Calculated properties

| Crystal | Symmetry | System | Theory | Remark | Result |
|---|---|---|---|---|---|
| amorphous indium zinc oxide with an atomic In:Zn ratio of 2:1 | - | In atom (bonded to 6 O; 3.91 Å from the defect) at two interstitial H from a split H2 (charge 0; as one H on metal and a hydroxyl; the metals nearest to either H are Zn at 1.8 Å, In at 2.0 Å, Zn at 2.5 Å, In at 2.6 Å and In at 2.6 Å) | LAK on r²SCAN geometries | such values missed their lab check, which had only other elements; a learned potential made the glass | ¹¹⁵In NQCC (C_Q) 214 MHz |
| amorphous indium zinc oxide with an atomic In:Zn ratio of 5:1 | - | O atom (of a hydroxyl; neighbours Zn at 1.97 Å (which has 3 O), In at 2.13 Å (6 O), In at 2.36 Å (6 O); H at 1.048 Å; 1.05 Å from the defect) at interstitial H (charge -1; as a hydroxyl; nearest metals Zn at 2.4 Å, In at 2.6 Å, In at 2.6 Å, In at 2.7 Å and In at 2.9 Å) | r2SCAN | such values missed their lab check; a learned potential made the glass; metals trap two of the electrons, and in HSE06 such forms are almost never as stable as charge +1; includes a lasting rearrangement of the glass; the sign means little, as η is near 1 | electric quadrupole coupling constant C_Q of the O-17 nucleus 1.64 MHz; EFG tensor asymmetry 0.72 |
| HCOO adsorbed on the Ru(10-15) surface with 1.8 preadsorbed EtCp ligands per nm² | - | 1.69 nm² cell | RPBE//rev-vdW-DF2 | the same calculation in rev-vdW-DF2 missed its lab check on clean surfaces | formation energy referenced to gas-phase H$_{2}$O, CH$_{4}$ and H$_{2}$ 1.14 eV |
| orthorhombic palladium monosilicide | Pnma | freestanding [010]-oriented nanowire, 0.87 nm in diameter,, 14 atoms per repeat, as Pd7Si7 | RPBE on rescaled r²SCAN geometries | - | electronic density of states at the Fermi energy, N(E$_{F}$) 0.509 states/(eV atom) |
| amorphous mixed oxide of indium, gallium and zinc in the atomic proportions 2:1:3 | - | O atom (neighbours In at 2.13 Å (which has 5 O), In at 2.16 Å (5 O), In at 2.23 Å (6 O), In at 2.27 Å (6 O); 2.84 Å from the defect) at an O vacancy (charge 0; the missing O was bonded to 1 In, 1 Ga and 1 Zn; nearest metals Ga at 1.7 Å, Zn at 1.7 Å, In at 2.2 Å, In at 3.0 Å and Zn at 3.3 Å) | LAK on r²SCAN geometries | such values missed their lab check; a learned potential made the glass | electric quadrupole coupling constant C_Q of the O-17 nucleus 2.40 MHz; EFG tensor asymmetry 0.45 |
| Co(CH$_{2}$CHCH$_{2}$)(CO)$_{3}$* dissociation to Co(CH$_{2}$CHCH)(CO)$_{3}$* and H* on the Co/Si-terminated CoSi(100) surface at a preadsorbed CO coverage of 3.8 nm⁻² | - | 1.56 nm² cell | harmonic transition-state theory on r²SCAN+rVV10//rev-vdW-DF2 | the same calculation in rev-vdW-DF2 missed its lab check on clean surfaces' barriers; the slab's lower magnetic state isn't used | log10 k$_{fwd}$ (s⁻¹) at 200 °C 1.4; log10 k$_{fwd}$ (s⁻¹) at 300 °C 3.4; log10 k$_{fwd}$ (s⁻¹) at 400 °C 4.8; common logarithm of the rate constant of the back reaction in s⁻¹ per site, at 300 °C and unit coverages 0.0; log10 of the reactive sticking coefficient at 300 °C, neglecting site blocking by the layer 0.0 |
| MoO2Cl2 adsorbed on bare tetragonal SrTiO3(001), SrO-ended | - | coverage 0.83 per nm², intact | ωB97M-V//r²SCAN+rVV10 | not checked against measurements; the real surface's reconstruction is left out | ΔE$_{ads}$ (negative means binding) -3.87 eV |
| gaseous TiH2Cl2 | - | name: dichlorodihydridotitanium | binary-encounter-Bethe (BEB) theory on G0W0 levels//ωB97X-D3(BJ) | not checked against measurements | total electron ionization (EI) cross-section maximum 11.1 Å²; energy of the electron-impact ionisation cross-section maximum 70 eV |
| clean TiN(100) | - | Hf atom (bonded to 10 C and 2 Cl) of intact adsorbed HfCp2Cl2, coverage 0.86 per nm² | r²SCAN ΔSCF on r²SCAN+rVV10 geometries | not checked against measurements; a charge-transfer final state, so the main line may lie higher; less sure for a transition metal in a compound | core-level Hf 4f7/2 binding-energy shift (relative to Hf bonded to 2 Cl and 10 C in gaseous HfCp2Cl2, after adding the adsorbate-free surface's work function) -3.77 eV; final-state (screening) part of the Hf 4f7/2 shift (relative to Hf bonded to 2 Cl and 10 C in gaseous HfCp2Cl2, after adding the adsorbate-free surface's work function) -3.23 eV |
| interfacial Cl in the Ru(0001)/two-layer graphene coincidence supercell | - | one solute atom per 0.82 nm², matched at 13:16 surface cells, rotated by 13.9°, graphene strained by -1% and -1% | RPBE+D4 | the same calculation in r2SCAN missed its lab check; an idealized interface, with no sites tried inside the graphene; its dispersion energy is unsure; its electronic state is unsure | Δ(2γ_int) per solute atom in the Rice-Wang model, solute on the Ru fracture surface (negative = embrittling) -3.13 eV |
| cubic zirconium nitride | Fm-3m | substitutional vanadium impurity at the Zr site | r2SCAN | - | V Bader charge 1.44 e; local magnetic moment on V 2.01 Bohr magnetons; trace of the relaxation volume tensor -4.1 Å^3; shortest V-N interatomic distance 2.26 Å |
| reaction Al(acac)* → Al* + acac* on Al-terminated Ni2Al3(10-11) | - | acac: acetylacetonate | RPBE//rev-vdW-DF2 | this method puts whole depositions too far uphill | reaction energy for separately adsorbed reactants and products -0.42 eV |
| CH$_{3}$O on Cl-precovered Rh(211) (5.6 Cl/nm²) | - | 1.07 nm² cell | rev-vdW-DF2 | - | q$_{Bader}$(ads) -0.35 e; Δφ on adsorption -0.32 eV; highest harmonic vibrational frequency of the adsorbate 3000 1/cm |
| (101)-oriented alpha-cristobalite SiO$_{2}$ with 4.9 Q3 Si-OH surface sites per nm² | - | loss peak (mostly the O-H stretch of weakly hydrogen-bonded OH bonded to Si; the higher in wavenumber of 2 such) in the infrared difference spectrum (after less before, reacting groups only, field normal to the surface, 20 cm-1 line width) of the step O-H* + Si(nPr)Cl3 → O-SiCl3* + C3H8, 1.6 nm² cell | r²SCAN+rVV10 | such values missed their lab check in r2SCAN+rVV10; the product may have lower forms | ω$_{harm}$ 3777 1/cm |
| reaction Ni(EtCp)2(g) + Si2H6(g) → NiSi2(s) + EtCpH(g) + cyclo[C(CHCH3)CHCHCHCH](g) + 3 H2(g) | - | EtCpH: 1-ethylcyclopentadiene | ωB97M-V with measured sublimation enthalpies and rev-vdW-DF2's formation energy of the solid | this method missed its lab check | enthalpy of reaction at 298 K -1.15 eV |
| the gas-phase oxygen transfer Rh(MeCp) + N2O → RhO(MeCp) + N2 | - | - | transition-state theory with Eckart tunneling on PBE0-D3(BJ)//ωB97X-D3(BJ) | the same calculation in ωB97M-V missed its lab check on rates; needs a change of spin, so may be far slower; overstated, as the saddle lies below the reactants; a far lower saddle may exist | log10 of the triplet-channel high-pressure limiting rate coefficient in cm³ molecule⁻¹ s⁻¹ at 100 °C -10.0; log10 of the triplet-channel high-pressure limiting rate coefficient in cm³ molecule⁻¹ s⁻¹ at 200 °C -10.7; log10 of the triplet-channel high-pressure limiting rate coefficient in cm³ molecule⁻¹ s⁻¹ at 300 °C -11.2; log10 of the triplet-channel high-pressure limiting rate coefficient in cm³ molecule⁻¹ s⁻¹ at 400 °C -11.5 |